Crystal, Case, Functional, Result
fifth transition state in the aqueous cleavage of the Si-O bond of Si(NH2)2(OH)-OSiH3 (a cluster model of silicon oxynitride) by HF, "3 further explicit waters, etchant at 1 mol/L, associative path; at this point: Si-O breaks", ωB97M-V/SMD//B3LYP-D4, bond order (Wiberg) of the Si–O linkage to the departing fragment 0.08; IAO-derived charge of the silicon center 1.90 e; q_IAO(leaving O) -1.05 e
second transition state in the aqueous cleavage of the Si-O bond of Si(NH2)2(OH)-OSiH3 (a cluster model of silicon oxynitride) by F⁻, "3 further explicit waters, etchant at 1 mol/L, associative path; at this point: Si-O breaks", ωB97M-V/SMD//B3LYP-D4, bond order (Wiberg) of the Si–O linkage to the departing fragment 0.10; IAO-derived charge of the silicon center 1.88 e; q_IAO(leaving O) -1.06 e
third transition state in the aqueous cleavage of the Si-O bond of SiF3-OSO2OH (a cluster model of SiO2 in sulfuric acid) by acid hydrolysis with H3O⁺, "3 further explicit waters, etchant at 1 mol/L, associative path; at this point: Si-O breaks and 2 H transfers", ωB97M-V/SMD//B3LYP-D4, bond order (Wiberg) of the Si–O linkage to the departing fragment 0.47; IAO-derived charge of the silicon center 2.02 e; q_IAO(leaving O) -0.93 e
first intermediate in the aqueous cleavage of the Si-O bond of Si(OH)3-OAs(OH)2 (a cluster model of arsenic-doped oxide) by water (helped by H3PO4), "3 further explicit waters, etchant at 1 mol/L, associative path; at this point: adduct", ωB97M-V/SMD//B3LYP-D4, bond order (Wiberg) of the Si–O linkage to the departing fragment 0.59; IAO-derived charge of the silicon center 1.85 e; q_IAO(leaving O) -0.96 e
second transition state in the aqueous cleavage of the Si-O bond of Si(OH)3-OSi(OH)F2 (a cluster model of SiO2) by acid hydrolysis with H3O⁺, "3 further explicit waters, etchant at 1 mol/L, associative path; at this point: H transfer", ωB97M-V/SMD//B3LYP-D4, bond order (Wiberg) of the Si–O linkage to the departing fragment 0.41; IAO-derived charge of the silicon center 1.89 e; q_IAO(leaving O) -0.92 e
fourth transition state in the aqueous cleavage of the Si-O bond of Si(NHSiH3)2(OH)-OSiH3 (a cluster model of silicon oxynitride) by acid hydrolysis with H3O⁺, "3 further explicit waters, etchant at 1 mol/L, associative path; at this point: 2 H transfers", ωB97M-V/SMD//B3LYP-D4, bond order (Wiberg) of the Si–O linkage to the departing fragment 0.45; IAO-derived charge of the silicon center 1.78 e; q_IAO(leaving O) -0.91 e
second transition state in the aqueous cleavage of the Si-O bond of Si(OSi(OH)3)F2-OSi(OH)3 (a cluster model of SiO2) by H3PO4, "3 further explicit waters, etchant at 1 mol/L, associative path; at this point: Si-O breaks and 2 H transfers", ωB97M-V/SMD//B3LYP-D4, bond order (Wiberg) of the Si–O linkage to the departing fragment 0.40; IAO-derived charge of the silicon center 2.00 e; q_IAO(leaving O) -0.91 e
intermediate minimum on the reaction profile for Si–O scission by the F⁻ anion in the water-solvated SiO2 model cluster Si(OH)3-OSiH3, "6 further explicit waters, etchant at 1 mol/L, associative path; at this point: adduct", ωB97M-V/SMD//B3LYP-D4, bond order (Wiberg) of the Si–O linkage to the departing fragment 0.51; IAO-derived charge of the silicon center 1.90 e; q_IAO(leaving O) -1.02 e; Si-F Wiberg bond order (new bond) 0.48
first intermediate in the aqueous cleavage of the Si-O bond of Si(OH)3-OHf(OH)3 (a cluster model of a silicate of Hf) by water (helped by H3PO4), "3 further explicit waters, etchant at 1 mol/L, associative path; at this point: adduct", ωB97M-V/SMD//B3LYP-D4, bond order (Wiberg) of the Si–O linkage to the departing fragment 0.69; IAO-derived charge of the silicon center 1.85 e; q_IAO(leaving O) -0.96 e
first intermediate in the aqueous cleavage of the Si-O bond of SiF2-O in the ring SiF2O(SiH2O)3 (a cluster model of SiO2) by water (helped by H3PO4), "3 further explicit waters, etchant at 1 mol/L, associative path; at this point: adduct", ωB97M-V/SMD//B3LYP-D4, bond order (Wiberg) of the Si–O linkage to the departing fragment 0.65; IAO-derived charge of the silicon center 1.97 e; q_IAO(leaving O) -1.00 e
the second transition state in the aqueous cleavage of the Si-O bond of Si(OH)F2-OSiH3 (a cluster model of SiO2) by HF2⁻ with NH4⁺, "3 further explicit waters, etchant at 1 mol/L, its parts already together, associative path; at this point: Si-F forms and 3 H transfers", ωB97M-V/SMD//B3LYP-D4, bond order (Wiberg) of the Si–O linkage to the departing fragment 0.59; IAO-derived charge of the silicon center 1.96 e; q_IAO(leaving O) -1.02 e; forming-bond Si–F Wiberg index 0.20
"first transition state in the aqueous cleavage of the Si-O bond of Si-OH at a corner of the cage Si4O6, whose other corners bear H (a cluster model of SiO2) by H3PO4", "3 further explicit waters, etchant at 1 mol/L, associative path; at this point: Si-O forms", ωB97M-V/SMD//B3LYP-D4, bond order (Wiberg) of the Si–O linkage to the departing fragment 0.82; IAO-derived charge of the silicon center 1.89 e; q_IAO(leaving O) -0.88 e; forming-bond Si–O Wiberg index 0.18
first intermediate in the aqueous cleavage of the Si-O bond of SiF3-OAs(OH)2 (a cluster model of arsenic-doped oxide) by water, "3 further explicit waters, in pure water, associative path; at this point: adduct", ωB97M-V/SMD//B3LYP-D4, bond order (Wiberg) of the Si–O linkage to the departing fragment 0.73; IAO-derived charge of the silicon center 2.02 e; q_IAO(leaving O) -0.97 e
"transition state 1 of the reaction in which water, aided by H3PO4, splits the Si–O bond of the SiO2 cluster model SiF3-OSiH3 in aqueous solution", "3 further explicit waters, etchant at 1 mol/L, associative path; at this point: Si-O forms", ωB97M-V/SMD//B3LYP-D4, bond order (Wiberg) of the Si–O linkage to the departing fragment 0.78; IAO-derived charge of the silicon center 2.07 e; q_IAO(leaving O) -1.01 e; forming-bond Si–O Wiberg index 0.23
third transition state in the aqueous cleavage of the Si-O bond of Si(OH)2F-OSiH3 (a cluster model of SiO2) by water (helped by acetic acid), "3 further explicit waters, etchant at 1 mol/L, associative path; at this point: H transfer", ωB97M-V/SMD//B3LYP-D4, bond order (Wiberg) of the Si–O linkage to the departing fragment 0.42; IAO-derived charge of the silicon center 1.92 e; q_IAO(leaving O) -0.90 e
second intermediate in the aqueous cleavage of the Si-O bond of SiF3-OSi(OSiH3)3 (a cluster model of SiO2) by acid hydrolysis with H3O⁺, "3 further explicit waters, etchant at 1 mol/L, associative path; at this point: adduct", ωB97M-V/SMD//B3LYP-D4, bond order (Wiberg) of the Si–O linkage to the departing fragment 0.67; IAO-derived charge of the silicon center 2.02 e; q_IAO(leaving O) -1.01 e
third transition state in the aqueous cleavage of the Si-O bond of Si(NHSiH3)(OSiH3)(OH)-OSiH3 (a cluster model of silicon oxynitride) by HF2⁻, "3 further explicit waters, etchant at 1 mol/L, associative path; at this point: Si-O breaks", ωB97M-V/SMD//B3LYP-D4, bond order (Wiberg) of the Si–O linkage to the departing fragment 0.20; IAO-derived charge of the silicon center 1.89 e; q_IAO(leaving O) -0.87 e
second intermediate in the aqueous cleavage of the Si-O bond of SiF3-OSi(CH3)3 (a cluster model of a silylated oxide or low-k film) by water, "3 further explicit waters, in pure water, associative path; at this point: adduct", ωB97M-V/SMD//B3LYP-D4, bond order (Wiberg) of the Si–O linkage to the departing fragment 0.69; IAO-derived charge of the silicon center 2.00 e; q_IAO(leaving O) -1.00 e
first transition state in the aqueous cleavage of the Si-O bond of Si(OH)2-O in the ring Si(OH)2O(Si(OH)2O)2 (a cluster model of strained SiO2) by water, "3 further explicit waters, in pure water, associative path; at this point: Si-O forms and 2 H transfers", ωB97M-V/SMD//B3LYP-D4, bond order (Wiberg) of the Si–O linkage to the departing fragment 0.62; IAO-derived charge of the silicon center 1.87 e; q_IAO(leaving O) -1.02 e; forming-bond Si–O Wiberg index 0.51
second transition state in the aqueous cleavage of the Si-O bond of Si(CH3)(OH)2-OSiH3 (a cluster model of a low-k organosilicate) by HF with acetic acid, "3 further explicit waters, etchant at 1 mol/L, its parts already together, associative path; at this point: H transfer", ωB97M-V/SMD//B3LYP-D4, bond order (Wiberg) of the Si–O linkage to the departing fragment 0.55; IAO-derived charge of the silicon center 1.82 e; q_IAO(leaving O) -1.02 e
the first transition state in the aqueous cleavage of the Si-O bond of SiF3-OSi(OH)3 (a cluster model of SiO2) by HCl, "3 further explicit waters, etchant at 1 mol/L, its parts already together, associative path; at this point: Si-Cl forms and Si-O forms", ωB97M-V/SMD//B3LYP-D4, bond order (Wiberg) of the Si–O linkage to the departing fragment 0.68; IAO-derived charge of the silicon center 1.92 e; q_IAO(leaving O) -1.02 e
the second transition state in the aqueous cleavage of the Si-O bond of SiH3-OH by HF with H3O⁺, "3 further explicit waters, etchant at 1 mol/L, its parts already together, associative path; at this point: Si-O breaks and H transfer", ωB97M-V/SMD//B3LYP-D4, bond order (Wiberg) of the Si–O linkage to the departing fragment 0.19; IAO-derived charge of the silicon center 1.07 e; q_IAO(leaving O) -0.70 e
the first intermediate in the aqueous cleavage of the Si-O bond of Si(OSiH3)F2-OSiH3 (a cluster model of SiO2) by H2SO4, "3 further explicit waters, etchant at 1 mol/L, its parts already together, associative path; at this point: adduct", ωB97M-V/SMD//B3LYP-D4, bond order (Wiberg) of the Si–O linkage to the departing fragment 0.71; IAO-derived charge of the silicon center 1.96 e; q_IAO(leaving O) -1.02 e
INT2 structure on the aqueous-phase pathway for Si–O scission of Si(OSiH3)2F-OSiH3 (a molecular model of SiO2) by the NH2O⁻ anion, "3 further explicit waters, etchant at 1 mol/L, associative path; at this point: adduct", ωB97M-V/SMD//B3LYP-D4, bond order (Wiberg) of the Si–O linkage to the departing fragment 0.52; IAO-derived charge of the silicon center 1.82 e; q_IAO(leaving O) -1.02 e